DFT results

Formula; Symmetry; System; Method; Remark; Result
(110)-oriented PtTi surface; P4/mmm; 5.9 Å thick; HSE06; -; density of states within about 0.2 eV of the Fermi energy 1.053 states/eV per atom
(110)-oriented AuMgSb surface; F4̄3m; 9.1 Å thick; r²SCAN+D3(BJ); -; density of states within about 0.2 eV of the Fermi energy 0.137 states/eV per atom
AuSc; Pm3̄m; -; LDA; -; "density of states within about 0.2 eV of the Fermi energy 0.808 states/eV per atom; avg. Fermi velocity v_F 4.912 10⁵ m/s"
GeSi₃C₃Sn; Amm2; -; r2SCAN; -; density of states within about 0.2 eV of the Fermi energy 0.081 states/eV per atom
(112̄0)-oriented MoVC surface; P3m1; 7.4 Å thick; HSEsol; -; density of states within about 0.2 eV of the Fermi energy 0.530 states/eV per atom
(001)-oriented Ru₅Y₆Mg surface; Immm; 7.2 Å thick; r2SCAN; -; density of states within about 0.2 eV of the Fermi energy 0.930 states/eV per atom
(110)-oriented Al₃Rh₂Ti surface; P4/mmm; 6.2 Å thick; r²SCAN+SOC; -; density of states within about 0.2 eV of the Fermi energy 0.778 states/eV per atom
ZnScLa₂; P4mm; -; PBEsol; -; "density of states within about 0.2 eV of the Fermi energy 1.223 states/eV per atom; avg. Fermi velocity v_F 2.849 10⁵ m/s; shear modulus (VRH average) 26.75 GPa; E_VRH 65.18 GPa; c11 76.98 GPa; c12 18.92 GPa"
(101̄0)-oriented Pd₂YSi surface; P6₃/mmc; 11.0 Å thick; PBEsol; doubtful; density of states within about 0.2 eV of the Fermi energy 0.538 states/eV per atom
NdSbTe; P4/nmm; (001) surface, 9.2 Å film; r2SCAN; doubtful; "density of states within about 0.2 eV of the Fermi energy 0.175 states/eV per atom; spin polarization ratio near the Fermi energy 32.58 %"
(100)-oriented CuAuPtTi surface; I4̄m2; 11.7 Å thick; r²SCAN+SOC; doubtful; density of states within about 0.2 eV of the Fermi energy 0.683 states/eV per atom
Sr5CaZn4; P4/mmm; (110) surface, 10.9 Å film; r²SCAN+D3(BJ)-ATM; -; density of states within about 0.2 eV of the Fermi energy 0.951 states/eV per atom
MgGa2; P63/mmc; -; mBEEF; -; density of states within about 0.2 eV of the Fermi energy 0.265 states/eV per atom
V10Co; C2/m; (110) surface, 7.7 Å film; r2SCAN; -; density of states within about 0.2 eV of the Fermi energy 1.156 states/eV per atom
Hf2Au2In; P42/mnm; (100) surface, 11.2 Å film; HSE06; -; density of states within about 0.2 eV of the Fermi energy 0.489 states/eV per atom
Al₈Mo₂Nb; -; slab model of the (100) surface, thickness t ≈ 14 Å (ordered-cell indices); rev-vdW-DF2; -; density of states within about 0.2 eV of the Fermi energy 0.418 states/eV per atom
Sn₂GaLa₆; -; slab model of the (101̄0) surface, around 7 Å in thickness, indices relative to the ordered structure's axes, outermost La exchanged for Ce; PBEsol+SOC; -; "density of states within about 0.2 eV of the Fermi energy 2.872 states/eV per atom; max. atomic spin moment m_s 0.979 Bohr magnetons; magnitude of the largest atomic orbital magnetic moment 0.789 Bohr magnetons"
AuAg; P-3m1; -; PBEsol; -; "density of states within about 0.2 eV of the Fermi energy 0.288 states/eV per atom; avg. Fermi velocity v_F 12.54 10⁵ m/s"
(010)-oriented RhY₂Si₂ surface; C2/m; 8.3 Å thick; EV93; -; density of states within about 0.2 eV of the Fermi energy 0.733 states/eV per atom
Pt2Cu5Ge; Pbam; (100) surface, 7.9 Å film; HSEsol; -; density of states within about 0.2 eV of the Fermi energy 0.201 states/eV per atom
(111)-oriented Rh₆Hf₂C surface; Fm3̄m; 4.6 Å thick; r2SCAN; doubtful; density of states within about 0.2 eV of the Fermi energy 1.208 states/eV per atom
AgZn4; I4/m; -; r²SCAN+D3(BJ)-ATM; -; density of states within about 0.2 eV of the Fermi energy 0.260 states/eV per atom
Zr2PdGa; P4/mmm; (110) surface, 8.5 Å film; r²SCAN+SOC; -; density of states within about 0.2 eV of the Fermi energy 0.992 states/eV per atom
Mo₂NbSe₄Te₂; Cm; 2D sheet, layer count 2; HSE06+D3(BJ); -; density of states within about 0.2 eV of the Fermi energy 0.441 states/eV per atom
CuAgBaSb₂; -; slab model of the (100) surface, around 7 Å in thickness, indices relative to the ordered structure's axes, outermost Cu exchanged for Li; r2SCAN; -; density of states within about 0.2 eV of the Fermi energy 0.389 states/eV per atom
Bi (bismuth); P6₃/mmc; (0001) face, 10.4 Å thick; r2SCAN; doubtful; density of states within about 0.2 eV of the Fermi energy 0.368 states/eV per atom
(100)-oriented WTaN surface; P4/nmm; 7.7 Å thick; r²SCAN+SOC; doubtful; density of states within about 0.2 eV of the Fermi energy 0.554 states/eV per atom
(001)-oriented Au₂RhNb₂ surface; Immm; 14.3 Å thick; HISS+SOC; -; density of states within about 0.2 eV of the Fermi energy 0.620 states/eV per atom
(010)-oriented Sc₄CN surface; C2/m; 8.1 Å thick; PBEsol; -; density of states within about 0.2 eV of the Fermi energy 0.938 states/eV per atom
(112̄0)-oriented GaMo₄GeC₂ surface; P6̄m2; 6.2 Å thick; r2SCAN; -; density of states within about 0.2 eV of the Fermi energy 0.687 states/eV per atom
V4CrMn; P4/mmm; (110) surface, 4.1 Å film; r2SCAN; -; density of states within about 0.2 eV of the Fermi energy 1.518 states/eV per atom
(100)-oriented Cu₂RhTi surface; I4/mmm; 5.3 Å thick; r2SCAN; -; density of states within about 0.2 eV of the Fermi energy 0.729 states/eV per atom